DFT results

Within r²SCAN+rVV10//rev-vdW-DF2, AlHI2(ads) → AlI2(ads) + H(ads) on the Mo(110) surface (remark: the same calculation in rev-vdW-DF2 missed its lab check; no saddle, as the path falls straight to the products; a reactant or product has no intact minimum; further bonds break past the saddle) is found to have a maximum energy along the proposed reaction path, relative to the gas-phase reactant of -4.40 eV. the aqueous cleavage of the Si-O bond of Si(OH)2-O in the ring Si(OH)2O(SiH2O)4 (a cluster model of SiO2) by water (associative mechanism, in pure water, 3 extra water molecules treated explicitly) was studied in ωB97M-V/SMD//B3LYP-D4 (remark: this method missed its lab check), where its ΔGRC relative to isolated reactants (T = 25 °C) equals 7.4 kJ/mol, its activation free energy from the separated reactants to the first transition state (Si–O bond formation) at 25 °C equals 50.1 kJ/mol, its Gibbs free energy at 25 °C of adduct intermediate Int1 referenced to the infinitely separated reactants equals 48.4 kJ/mol, its free energy of intermediate 2 (an adduct) with respect to the isolated reactants at 25 °C equals 80.3 kJ/mol, its Gibbs energy ΔG at 25 °C of the third intermediate (an adduct) referenced to infinitely separated reactants equals 71.8 kJ/mol and its Gibbs energy ΔG of the post-reactive complex relative to the reactants at infinite separation (25 °C) equals 22.9 kJ/mol. SrZn2 (space group Imma) (r2SCAN structure, axes a < c < b) was studied in DFT-r2SCAN, where its Sharvin conductance per unit area through the (001) plane equals 0.376 ×10¹⁵ S/m², its Sharvin conductance per unit area through the (100) plane equals 0.367 ×10¹⁵ S/m², its Sharvin conductance per unit area through the (010) plane equals 0.383 ×10¹⁵ S/m², its Sharvin conductance per unit area through the (110) plane equals 0.371 ×10¹⁵ S/m², its Sharvin conductance per unit area through the (101) plane equals 0.375 ×10¹⁵ S/m² and its Sharvin conductance per unit area through the (011) plane equals 0.377 ×10¹⁵ S/m². Within r²SCAN+rVV10 on rescaled r²SCAN geometries, O_i in Mo3Si (molybdenum silicide) (space group #223) (in equilibrium with O2 at 1 bar, compound phases excluded) (remark: not checked against measurements) is found to have a log10 of the oxygen solubility (atoms per host atom) at 100 °C of -11.8, a log10 of the oxygen solubility (atoms per host atom) at 400 °C of -8.5 and a log10 of the oxygen solubility (atoms per host atom) at 800 °C of -6.9. Within DFT-r2SCAN, Pt on Hf's site in HfZrO4 (space group Pc) (net spin 1 μB at charge -1 and 0 μB at charge -2, in a metastable form at charge -1) (remark: the host also self-traps holes; such barriers missed their lab check, and real ones can be far lower) is found to have a Marcus activation energy for hole capture by the defect in charge state -2 of 0.03 eV. Within ωB97X-D3(BJ), gaseous TiI3⁻ (triplet, anion of: titanium triiodide) is found to have a zero-point vibrational energy (ZPVE) of 0.051 eV. C_O in beta-Ga2O3 (charge -1, at a 3-fold site of O, Cs symmetry, atom: the defect's C, with 3 Ga as neighbours) was studied in DFT-r2SCAN, where its on-site force constant along the stiffest axis (all other atoms fixed) equals 32.8 eV/Å², its on-site force constant along the intermediate principal axis (all other atoms fixed) equals 29.4 eV/Å² and its smallest eigenvalue of the on-site force-constant matrix with all other atoms held fixed equals 5.28 eV/Å². Within RPBE, the Σ9 (7 7 10)/(-1 -1 14)[1-10] asymmetric tilt grain boundary in bcc Ta (remark: not checked against measurements; the work of separation may be too high; may not be converged; may depend on the cell's size) is found to have an interfacial work of separation of 3.85 J/m2. The band of the Si-F stretch of F bonded to Si (mixed with the motion of the slab's own bonds; 9 modes per cell) on β-Si3N4(0001) with 6.0 F and 6.0 NH per nm² (cell area 1.5 nm²) was studied in rev-vdW-DF2 (remark: such values missed their lab check in r2SCAN+rVV10), where its intensity-weighted band centre (harmonic) equals 846 cm⁻¹. Within HSE06 ΔSCF on r²SCAN+rVV10 geometries, a C atom (in C7H19HfN2O; bonded to 2 H, N and C; one of 2 alike) of the adsorbed product of the step O-Hf(NEtMe)3* + MeOH → O-Hf(NEtMe)2(OMe)* + HNEtMe (earlier: Hf(NEtMe)4 binds at O-H and loses NEtMe as HNEtMe) on (101)-oriented α-cristobalite SiO2 with a single-silanol surface concentration of 4.9 × 10¹⁴ cm⁻² (at a coverage of 0.61/nm²) (remark: its lab check passed, but had no case like this; the product may have lower forms) is found to have a C 1s core ionization energy (relative to the vacuum level of the surface with no adsorbate, calibrated using one experimental peak) of 290.58 eV. Within PBEsol on HSE06 geometries, a vacancy of Al next to a vacancy of O in θ-Al2O3 (space group C2/m) (charge +1, spin 1, on the Al site with 4 O at a mean 1.77 Å and the O site with 3 Al at a mean 1.83 Å, about C1 symmetry, nucleus: Al with 4 O at 1.76 to 1.79 Å, 6.04 Å from the atom with the most spin) is found to have a quadrupole coupling constant CQ(²⁷Al) of -6.33 MHz and a spin density integrated over the atom's Voronoi cell of -0.001 electrons. Within transition-state theory on r²SCAN+rVV10, the reaction [CH2O]* + Mo(NtBu)2(NMe2)2 → NMe2* + [CH2O]Mo(NtBu)2(NMe2)* (Mo(NtBu)2(NMe2)2 = bis(tert-butylimido)bis(dimethylamido)molybdenum) at a full inhibitor layer of trimethoxy(propyl)silane (bound by Si(nPr)(OMe)3 → SiC5H13O2* + CH2O* + ½ H2; 2.0 per nm²), less one molecule per cell, on bare W(110) (1.48 nm² cell, gas at 10 Pa) (remark: not checked against measurements; an unconfirmed saddle; the product can fall back, so it assumes a further step that takes 1 s; the reference layer relaxed to a lower form; with estimated vibrations) is found to have a common logarithm of the net per-site reaction rate in s⁻¹ at 150 °C, competition from other reactions ignored of -3.5, a common logarithm of the net per-site reaction rate in s⁻¹ at 250 °C, competition from other reactions ignored of -2.6 and a common logarithm of the net per-site reaction rate in s⁻¹ at 350 °C, competition from other reactions ignored of -5.0. Mg on Hf's site next to interstitial H in monoclinic HfO2 (space group P21/c) (charge 0, spin 1/2, about C1 symmetry) was studied in PBEsol on HSE06 geometries (remark: this charge is never the stable one), where its total spin population on the H atoms equals 0.00 electrons, its total spin population on the Hf atoms equals -0.02 electrons, its total spin population on the Mg atoms equals 0.00 electrons and its total spin population on the O atoms equals 1.02 electrons. Within DFT-r2SCAN, V_O with added H near the a-Al2O3/a-In3GaZn2O8 interface (at a depth of 0.6 Å in amorphous In3GaZn2O8 from interface 2) (remark: one site in one model; the passivant doesn't stay bonded at the defect; this method missed its lab check) is found to have a r(O-H) at charge +3 of 0.995 Å, a harmonic O-H stretch frequency at charge +3 of 3166 cm⁻¹, an anharmonic O–H stretching frequency, charge state +3 of 2790 cm⁻¹, a harmonic O-D stretch wavenumber at charge state +3 of 2305 cm⁻¹ and an anharmonic O-D LVM wavenumber, q = +3 of 2112 cm⁻¹. Au2Pb (space group Fd-3m) (r2SCAN structure) was studied in r²SCAN + SOC + Boltzmann transport with a constant mean free path (remark: the same calculation in r2SCAN missed its lab check), where its apparent carrier concentration from the magnitude of the mean Hall coefficient at 295 K equals 0.223 ×10²² cm⁻³ and its μ_Hall/ℓ (T = 295 K, MFP ℓ in nm) equals 5.88 cm² V⁻¹ s⁻¹. gaseous BH2(NHMe)⁺ (doublet, cation of: (methylamino)borane) was studied in ωB97X-D3(BJ), where its Hirshfeld charge on B equals 0.35 e, its Hirshfeld charge q per single-atom H ligand on the central B equals 0.02 e, its Hirshfeld charge on the methylamido ligand equals 0.62 e, its B Hirshfeld spin population equals 0.07, its Hirshfeld spin population per terminal H on the central B equals 0.05 and its Hirshfeld spin population on the methylamido ligand equals 0.84. Within r²SCAN+rVV10, bis(ethylcyclopentadienyl)ruthenium adsorbed on a full inhibitor layer of ethanol (bound by EtOH → C2H5O* + ½ H2; 6.7 per nm²), less one molecule per cell, on bare TiN(100) surface (1.78 nm² supercell) (remark: not checked against measurements; its electronic state is in doubt) is found to have an adsorption energy for molecular (undissociated) adsorption, negative if favorable of -0.74 eV. Within rev-vdW-DF2, CH3CHO* on Co(0001) is found to have a shortest C–Co bond length between adsorbate and surface of 1.99 Å, a shortest O–Co bond length between adsorbate and surface of 2.01 Å, a longest carbon-hydrogen bond length in the adsorbate of 1.11 Å, a C–C bond length in the adsorbate of 1.50 Å and a d(C–O) in the adsorbate of 1.38 Å. the gas-phase conversion of GeCl4 to GeCl3SiHCl2 via silylation by SiH2Cl2 with release of HCl was studied in r²SCAN-D4//ωB97X-D3(BJ) (remark: not checked against measurements), where its enthalpy of activation at 298 K (singlet pathway, from separated reactants) equals 224.7 kJ/mol. Within DFT-HSE06, C_Mo in 3R-MoS2 (space group #160) is found to have a most positive thermodynamically stable charge state of 0.00 e and a lowest stable charge state of -2 e. Within r²SCAN + a Boltzmann size-effect model, intermetallic Al3Ni (space group #62) ((010)-oriented single crystal, current direction [001], completely diffuse boundary scattering at the surfaces) (remark: not checked against measurements; its bulk resistivity comes from a calculation that missed its lab check) is found to have a film resistivity ρ at t = 5 nm, T = 295 K of 24.7 μΩ cm, a film resistivity ρ at t = 10 nm, T = 295 K of 20.4 μΩ cm and a film resistivity ρ at t = 20 nm, T = 295 K of 17.8 μΩ cm. Within ωB97M-V without VV10//ωB97X-D3(BJ), gaseous GaEt3 (name: triethylgallium (TEGa)) is found to have an electric dipole moment of 0.01 D. The removal of one surface atom as H2O(g) on initially clean anatase TiO2(101) after adsorption of 2.6 HF/nm² (1.16 nm² surface cell) was studied in RPBE//r²SCAN+rVV10 (remark: not checked against measurements; an upper bound), where its energy cost of removal at the easiest site found, with any ligands abstracted from the surface equals 0.49 eV. Within HSE06+rVV10 on r²SCAN+rVV10 geometries, single Mo atom on a pristine 2D InSe sheet, one monolayer thick and freestanding (remark: the same calculation in r2SCAN+rVV10 missed its lab check) is found to have an Eb at the lowest-energy site, relative to the free atom (positive = bound) of 2.63 eV. Within DFT-r2SCAN, the bound N–vacancy pair, with the vacancy on the Ti site, in TiSi (titanium silicide) (space group #62) (remark: not checked against measurements) is found to have a log₁₀(N_vac/N_host) for a trapped N fraction of 0.5 at T = 100 °C of -9.2, a log₁₀(N_vac/N_host) for a trapped N fraction of 0.5 at T = 400 °C of -5.1 and a log₁₀(N_vac/N_host) for a trapped N fraction of 0.5 at T = 800 °C of -3.2. An O atom (bonded to 2 Ga and 1 Zn; 2.39 Å from the defect) at an O vacancy (charge +2; the missing O was bonded to 2 In and 2 Zn; nearest metals In at 2.4 Å, Zn at 2.4 Å, In at 2.4 Å, Zn at 2.5 Å and Zn at 3.2 Å) in amorphous InGaZnO4 generated with a cooling rate of 270 K/ps was studied in DFT-r2SCAN (remark: such values missed their lab check; a learned potential made the glass), where its ¹⁷O quadrupole coupling constant (C_Q) equals 4.55 MHz and its η (EFG) equals 0.18. Within DD-PBE0 on r²SCAN geometries, an extra Ir atom in amorphous SiO2 (charge +1, Fermi level at mid-gap, mean over cells' lowest sites) (remark: not checked against measurements; a learned potential made the glass) is found to have an E_sol (ref. free Ir atom) of -1.45 eV. Within ωB97X-D3(BJ), gaseous SiEtF2⁻ (singlet, anion of: ethyldifluorosilicon) is found to have a Si–C distance (center to ligand) of 1.945 Å, a Si–F distance (center to ligand) of 1.692 Å, a C–Si–F angle of 97 ° and a F–Si–F angle of 97 °. One impact of a neutral 25 eV Ar atom on (100) surface of silicon, initially bare with p(2×2) buckled dimers, after addition of 10.2 chlorine atoms per square nanometer (incident along the normal, aimed at a point 0.1 Å from the highest atom, which is Cl, on a line that passes 0.10 Å from Cl 1.0 Å above the top and 1.68 Å from Si at the top, slab at 0 K) was studied in r²SCAN molecular dynamics (remark: not checked against measurements; one trajectory, not a mean), where its outgoing kinetic energy of the scattered argon projectile equals 0.10 eV, its percentage of initial kinetic energy retained by the reflected argon equals 0.4 %, its θ_out of reflected Ar w.r.t. the surface normal equals 70 ° and its angle between the incoming and outgoing velocity vectors of the reflected argon equals 110 °. Within DFT-HSE06, Ti_Mg in MgO (magnesium oxide) (defect charge of +2) is found to have an isotropic on-site force constant of Ti of 23.2 eV/Å². As_Al in YAG (Y3Al5O12) (lattice site of multiplicity 16 and Wyckoff letter a, bonded to 6 O, bond lengths averaging 1.92 Å) was studied in G0W0 from r²SCAN + r²SCAN relaxation energies (remark: the host's gap may be too narrow; not converged with the cell's size; not checked against measurements), where its (2+/0) defect level above the top of the valence band equals 4.09 eV. A Br atom (bonded to 3 Cu of the surface; one of 2 alike) of reacted SnBr4 (split into Br2Sn (on Cu) and 2 × Br (on Cu)) on bare Cu(111) slab (at a coverage of 1.14/nm²) was studied in r²SCAN ΔSCF on r²SCAN+rVV10 geometries (remark: its lab check passed, but had no case like this; other products may be lower), where its Br 3d5/2 core-level binding energy relative to EF (calibrated against one experimental peak) equals 68.71 eV.